DFT-r2SCAN predicts that the (101) surface of Mn2CoGa (Imm2) (outermost layer half a plane of Mn, subsurface Co) has a workfunction of 3.71 eV.

DFT-HSE06 gives the point defect Ta_Mg in MgTa2O6 (Pbcn) a (2-/3-) CTL above the VBM of 5.27 eV and a (2-/3-) CTL below the CBM of 0.49 eV.